DFT results

Q: What does DFT (r2SCAN) give for inverse Heusler RhFe<sub>2</sub>Si?
A: The CIELAB lightness L* is 81, the colour parameter a* is 0.00, the b* value is 12 and the colour coordinate C* (CIELAB) is 12.

Task: estimate the DFT (r2SCAN) result for Sc3CoRuGa4 (P-6).
Answer: G-modulus 61.7 GPa, Young's modulus E 157 GPa, Poisson's coefficient ν 0.27, mass density 6.47 g cm⁻³, inverse volume compressibility 113 GPa and universal anisotropy index A^U 0.29

Task: estimate the DFT (r2SCAN) result for YSc2CBi (P4/mmm).
Answer: average volume per atom 21 Å³/atom

Q: What does DFT (r2SCAN) give for IrRh<sub>2</sub>Co (I-4m2, No. 119)?
A: The magnetic moment at the Co site is 2.17 μB and the magnetic moment at the Ir site is 0.32 μB.

Task: estimate the DFT (r2SCAN) result for Dy3SnC (#221).
Answer: optical dielectric constant (real part, 633 nm) 5.6 and imaginary part of the dielectric constant at a wavelength of 633 nm 19

Q: What does r2SCAN+rVV10 give for Bi<sub>3</sub>CeNa<sub>3</sub>Se<sub>8</sub> (R-3m, No. 166)?
A: The main component V<sub>zz</sub> of the EFG tensor at Na is -0.096 ×10²¹ V/m², the quadrupole asymmetry parameter for sodium is 0.80, the size of the Na NMR quadrupolar coupling C<sub>Q</sub> is 0.242 MHz, the highest Na NQR frequency is 0.134 MHz, the main component V<sub>zz</sub> of the EFG tensor at Ce is 3.03 ×10²¹ V/m² and the quadrupole asymmetry parameter for cerium is 0.00.

Task: estimate the DFT (r2SCAN) result for Mo<sub>2</sub>BiS<sub>2</sub> (P2<sub>1</sub>/m, No. 11).
Answer: main component V<sub>zz</sub> of the EFG tensor at Bi 73.0 ×10²¹ V/m², quadrupole asymmetry parameter for bismuth 0.24, size of the Bi NMR quadrupolar coupling C<sub>Q</sub> 745 MHz and highest Bi NQR frequency 124 MHz

Q: What does DFT (r2SCAN) give for PtRhZr<sub>6</sub> (I4/mmm, No. 139)?
A: The electronic density of states at the Fermi level N(E<sub>F</sub>) is 0.77 per eV per atom.

Task: estimate the DFT (r2SCAN) result for Y<sub>6</sub>P<sub>2</sub>TeS<sub>3</sub> (C2/m, No. 12).
Answer: CIELAB lightness L* 48, colour parameter a* 27, b* value 0.00 and colour coordinate C* (CIELAB) 27

Task: estimate the r2SCAN+rVV10 result for Os<sub>3</sub>Sc<sub>13</sub>Br<sub>16</sub> (Pnnm, No. 58).
Answer: occupation n_3d per Sc atom 1.8, barycentre of the filled part of the Sc 3d band referenced to the Fermi energy -2.54 eV, occupation n_5d per Os atom 7.0, barycentre of the filled part of the Os 5d band referenced to the Fermi energy -2.43 eV, occupation n_4p per Br atom 5.4 and barycentre of the filled part of the Br 4p band referenced to the Fermi energy -4.92 eV

Task: estimate the r2SCAN+rVV10 result for C14H12F2N4O4 (Cc).
Answer: average partial charge on carbon by Bader partitioning 0.68 e, average partial charge on hydrogen by Bader partitioning 0.16 e, average partial charge on oxygen by Bader partitioning -1.19 e, average partial charge on nitrogen by Bader partitioning -1.31 e and average partial charge on fluorine by Bader partitioning -0.69 e

Q: What does DFT (r2SCAN) give for Zr3RhPt2Al3 (P-62m)?
A: The electronic density of states N(E<sub>F</sub>) with SO coupling is 0.51 per eV per atom and the cohesive energy including spin-orbit coupling is 5.86 eV/atom.

Q: What does DFT (r2SCAN) give for phosphorus oxynitride (P1, No. 1)?
A: The G-modulus is 58.5 GPa, the Young's modulus E is 131 GPa, the Poisson's coefficient ν is 0.12, the mass density is 2.71 g cm⁻³, the inverse volume compressibility is 52.9 GPa and the universal anisotropy index A^U is 0.79.
As measured, PON (cristobalite-type, I-42d) has a bulk modulus of 83 GPa (298 K, nonhydrostatic compression, Birch-Murnaghan fit spanning a subtle transition at 12-20 GPa, synchrotron X-ray diffraction).

Task: estimate the r2SCAN+rVV10 result for C<sub>2</sub>H<sub>7</sub>CeO<sub>8</sub>S (P-1, No. 2).
Answer: average Bader volume of Ce 16.9 Å^3, average Bader volume of H 3.3 Å^3, average Bader volume of C 7.6 Å^3, average Bader volume of O 15.3 Å^3 and average Bader volume of S 3.5 Å^3

Q: What does DFT (r2SCAN) give for ZnCdPbF<sub>6</sub> (P-31c, No. 163)?
A: The average volume per atom is 16 Å³/atom.

Q: What does DFT (r2SCAN) give for In<sub>2</sub>IrCa (Pnma, No. 62) (remark: metallic, and in good metals electrons carry most of the heat)?
A: The bulk modulus divided by modulus of rigidity is 2.16, the compressional wave velocity is 3.89 km s⁻¹, the shear sound velocity is 2.08 km s⁻¹, the average acoustic velocity is 2.33 km s⁻¹, the Debye temp. is 246 K and the minimal lattice thermal conductivity (k<sub>min</sub>) is 0.56 W/(m·K).